r2SCAN meta-GGA run on LaIrPt [Imma] finished: shear modulus μ = 41.3 GPa, modulus of elasticity in tension = 112 GPa, Poisson's ratio ν = 0.36, density ρ = 12.9 g/cc, incompressibility K = 118 GPa, AU = 1.0
r2SCAN+rVV10 run on Pt₂SeS₃ [C2/m, no. 12] finished: shear modulus μ = 24.4 GPa, modulus of elasticity in tension = 61.8 GPa, Poisson's ratio ν = 0.27, density ρ = 7.56 g/cc, incompressibility K = 29.1 GPa, AU = 7.1
r2SCAN+rVV10 run on AlSiAsS [P3m1] finished: shear modulus μ = 21.1 GPa, modulus of elasticity in tension = 52.7 GPa, Poisson's ratio ν = 0.25, density ρ = 2.97 g/cc, incompressibility K = 24.6 GPa, AU = 7.6
r2SCAN+rVV10 run on Ag₂GaSbTe₄ [Fmm2, no. 42] finished: shear modulus μ = 11.9 GPa, modulus of elasticity in tension = 32.1 GPa, Poisson's ratio ν = 0.35, density ρ = 6.03 g/cc, incompressibility K = 30.7 GPa, AU = 1.8
r2SCAN meta-GGA run on Ti₂NiIr₂AgAl₂ [P4̄m2, no. 115] finished: shear modulus μ = 66.4 GPa, modulus of elasticity in tension = 179 GPa, Poisson's ratio ν = 0.35, density ρ = 10.1 g/cc, incompressibility K = 196 GPa, AU = 2.2
r2SCAN+rVV10 run on HgC₁₂N₆H₈Cl₂ [P1̄, no. 2] finished: shear modulus μ = 5.4 GPa, modulus of elasticity in tension = 14.4 GPa, Poisson's ratio ν = 0.33, density ρ = 2.53 g/cc, incompressibility K = 12.7 GPa, AU = 6.0
r2SCAN+U run on ZnFe(PO4)2 [P21/m] finished: shear modulus μ = 35.7 GPa, modulus of elasticity in tension = 87.5 GPa, Poisson's ratio ν = 0.22, density ρ = 3.78 g/cc, incompressibility K = 52.7 GPa, AU = 2.1
r2SCAN+U run on SrLa₂Mn₃O₉ [P3̄m1, no. 164] finished: shear modulus μ = 104 GPa, modulus of elasticity in tension = 264 GPa, Poisson's ratio ν = 0.26, density ρ = 6.41 g/cc, incompressibility K = 185 GPa, AU = 0.01
r2SCAN meta-GGA run on Ir2AuIn4 [R-3m] finished: shear modulus μ = 22.9 GPa, modulus of elasticity in tension = 63.9 GPa, Poisson's ratio ν = 0.39, density ρ = 11.5 g/cc, incompressibility K = 96.9 GPa, AU = 0.44
r2SCAN meta-GGA run on GaGeO₃ [P3̄1m, no. 162] finished: shear modulus μ = 63.5 GPa, modulus of elasticity in tension = 165 GPa, Poisson's ratio ν = 0.30, density ρ = 5.08 g/cc, incompressibility K = 133 GPa, AU = 1.3
r2SCAN meta-GGA run on Sc₃TiTa₃N₈ [R3̄m, no. 166] finished: shear modulus μ = 181 GPa, modulus of elasticity in tension = 440 GPa, Poisson's ratio ν = 0.21, density ρ = 8.30 g/cc, incompressibility K = 254 GPa, AU = 0.10
r2SCAN meta-GGA run on SrNi₂GeN [Cmcm, no. 63] finished: shear modulus μ = 60.3 GPa, modulus of elasticity in tension = 153 GPa, Poisson's ratio ν = 0.27, density ρ = 6.61 g/cc, incompressibility K = 112 GPa, AU = 0.41
r2SCAN meta-GGA run on K₂UTeO₇ [P2₁/c, no. 14] finished: shear modulus μ = 21.6 GPa, modulus of elasticity in tension = 56.9 GPa, Poisson's ratio ν = 0.32, density ρ = 5.33 g/cc, incompressibility K = 38.3 GPa, AU = 6.7
r2SCAN meta-GGA run on NiIr [C2/m, no. 12] finished: shear modulus μ = 143 GPa, modulus of elasticity in tension = 370 GPa, Poisson's ratio ν = 0.29, density ρ = 16.7 g/cc, incompressibility K = 295 GPa, AU = 0.63
r2SCAN+rVV10 run on Cs₃Y₂Br₉ [R3̄c, no. 167] finished: shear modulus μ = 7.8 GPa, modulus of elasticity in tension = 20.3 GPa, Poisson's ratio ν = 0.29, density ρ = 4.26 g/cc, incompressibility K = 16.2 GPa, AU = 0.53
r2SCAN meta-GGA run on Hg₂Nb₂O₇ pyrochlore finished: shear modulus μ = 74.7 GPa, modulus of elasticity in tension = 195 GPa, Poisson's ratio ν = 0.31, density ρ = 8.06 g/cc, incompressibility K = 168 GPa, AU = 0.03
r2SCAN meta-GGA run on LiCa₃OsO₆ [R3̄c, no. 167] finished: shear modulus μ = 62.0 GPa, modulus of elasticity in tension = 157 GPa, Poisson's ratio ν = 0.27, density ρ = 5.17 g/cc, incompressibility K = 112 GPa, AU = 0.15
r2SCAN+rVV10 run on LaInSb₂ [P4/mmm, no. 123] finished: shear modulus μ = 18.2 GPa, modulus of elasticity in tension = 49.5 GPa, Poisson's ratio ν = 0.36, density ρ = 7.48 g/cc, incompressibility K = 59.0 GPa, AU = 1.8
r2SCAN meta-GGA run on Sr2CaZn3 [P4/mmm] finished: shear modulus μ = 19.5 GPa, modulus of elasticity in tension = 48.2 GPa, Poisson's ratio ν = 0.23, density ρ = 4.12 g/cc, incompressibility K = 30.2 GPa, AU = 0.22
r2SCAN+U+rVV10 run on CsTiBr₃ [C2/m, no. 12] finished: shear modulus μ = 7.5 GPa, modulus of elasticity in tension = 19.8 GPa, Poisson's ratio ν = 0.32, density ρ = 4.33 g/cc, incompressibility K = 18.4 GPa, AU = 3.1
r2SCAN meta-GGA run on Ba₂YGaO₅ [P2₁/c, no. 14] finished: shear modulus μ = 45.4 GPa, modulus of elasticity in tension = 115 GPa, Poisson's ratio ν = 0.26, density ρ = 5.73 g/cc, incompressibility K = 74.9 GPa, AU = 0.75
r2SCAN meta-GGA run on AgAu₅Ga [P4/mmm, no. 123] finished: shear modulus μ = 18.9 GPa, modulus of elasticity in tension = 53.9 GPa, Poisson's ratio ν = 0.43, density ρ = 15.3 g/cc, incompressibility K = 128 GPa, AU = 1.0
r2SCAN meta-GGA run on SrLaAgSn [F4̄3m, no. 216] finished: shear modulus μ = 23.4 GPa, modulus of elasticity in tension = 59.9 GPa, Poisson's ratio ν = 0.28, density ρ = 6.20 g/cc, incompressibility K = 45.9 GPa, AU = 0.04
r2SCAN meta-GGA run on CrNi9Si2 [P4/mmm] finished: shear modulus μ = 106 GPa, modulus of elasticity in tension = 274 GPa, Poisson's ratio ν = 0.30, density ρ = 8.33 g/cc, incompressibility K = 226 GPa, AU = 0.81
r2SCAN meta-GGA run on urusovite (CuAlO(AsO₄)) finished: shear modulus μ = 37.2 GPa, modulus of elasticity in tension = 95.4 GPa, Poisson's ratio ν = 0.28, density ρ = 3.92 g/cc, incompressibility K = 72.1 GPa, AU = 0.47; vs experiment: density 3.93 g/cm³ (urusovite, calculated from X-ray cell)
r2SCAN meta-GGA run on CaCN₂ [R3̄m, no. 166] finished: shear modulus μ = 19.1 GPa, modulus of elasticity in tension = 52.9 GPa, Poisson's ratio ν = 0.38, density ρ = 2.30 g/cc, incompressibility K = 70.1 GPa, AU = 7.7; vs experiment: density 2.29 g/cm³ (trigonal, 293 K)
r2SCAN meta-GGA run on MnSiB [P21/m] finished: shear modulus μ = 159 GPa, modulus of elasticity in tension = 381 GPa, Poisson's ratio ν = 0.20, density ρ = 5.29 g/cc, incompressibility K = 210 GPa, AU = 0.53
r2SCAN meta-GGA run on Ho₃In₅ [Cmcm, no. 63] finished: shear modulus μ = 27.9 GPa, modulus of elasticity in tension = 73.3 GPa, Poisson's ratio ν = 0.31, density ρ = 8.79 g/cc, incompressibility K = 65.2 GPa, AU = 0.36
r2SCAN meta-GGA run on NiCuGa₄ [I4/mcm, no. 140] finished: shear modulus μ = 29.5 GPa, modulus of elasticity in tension = 81.2 GPa, Poisson's ratio ν = 0.38, density ρ = 7.62 g/cc, incompressibility K = 109 GPa, AU = 0.33
r2SCAN meta-GGA run on Sc4PSeS2 [P2/m] finished: shear modulus μ = 61.4 GPa, modulus of elasticity in tension = 152 GPa, Poisson's ratio ν = 0.24, density ρ = 3.94 g/cc, incompressibility K = 97.8 GPa, AU = 0.67
r2SCAN+rVV10 run on HfZrS₆ [Pm, no. 6] finished: shear modulus μ = 27.2 GPa, modulus of elasticity in tension = 67.6 GPa, Poisson's ratio ν = 0.24, density ρ = 4.64 g/cc, incompressibility K = 38.7 GPa, AU = 2.3
r2SCAN meta-GGA run on Ti3WAl [C2/m] finished: shear modulus μ = 63.0 GPa, modulus of elasticity in tension = 164 GPa, Poisson's ratio ν = 0.30, density ρ = 7.17 g/cc, incompressibility K = 139 GPa, AU = 0.56